We ran GGA-PBEsol on Li_i in cubic diamond (carbon) (net charge -1 e) (remark: from a small supercell, whose images affect the defect strongly) and found that its Li self-force constant along the softest principal axis is 18.5 eV/Å², its Li self-force constant in the principal direction of intermediate stiffness is 20.3 eV/Å² and its on-site IFC of Li (stiffest axis) is 36.1 eV/Å².
We ran HSE on Li_Mg in magnesium monoxide (Fm-3m) (net charge -1 e) and found that its diagonal element of the isotropic on-site force-constant matrix of Li is 3.6 eV/Å².
When Li_i in β-trisilicon tetranitride (P6_3/m) (net charge +1 e) is calculated with GGA-PBEsol (remark: rough, as an atom is too loosely held to be harmonic), the Li self-force constant along the softest principal axis is 0.6 eV/Å², the Li self-force constant in the principal direction of intermediate stiffness is 2.1 eV/Å² and the on-site IFC of Li (stiffest axis) is 2.1 eV/Å².
We ran HSE on Li_Ga in cubic gallium monoarsenide (net charge -2 e) (remark: from a small supercell, whose images affect the defect strongly) and found that its diagonal element of the isotropic on-site force-constant matrix of Li is 4.8 eV/Å².
We ran HSE on Li_Be in wurtzite beryllium monoxide (P6_3mc) (net charge -1 e) and found that its Li self-force constant along the softest principal axis is 9.4 eV/Å², its Li self-force constant in the principal direction of intermediate stiffness is 10.8 eV/Å² and its on-site IFC of Li (stiffest axis) is 10.8 eV/Å².
We ran HSE on Li_i in zinc-blende indium monoarsenide (F-43m) (net charge +1 e) and found that its diagonal element of the isotropic on-site force-constant matrix of Li is 2.2 eV/Å².
We ran GGA-PBEsol on Li_i in wurtzite gallium mononitride (net charge +1 e) and found that its Li self-force constant along the softest principal axis is 5.7 eV/Å², its Li self-force constant in the principal direction of intermediate stiffness is 8.6 eV/Å² and its on-site IFC of Li (stiffest axis) is 8.6 eV/Å².
We ran HSE on Li_i in monoclinic hafnium(IV) oxide (net charge +1 e) (remark: rough, as an atom is too loosely held to be harmonic) and found that its Li self-force constant along the softest principal axis is 1.6 eV/Å², its Li self-force constant in the principal direction of intermediate stiffness is 6.9 eV/Å² and its on-site IFC of Li (stiffest axis) is 13.5 eV/Å².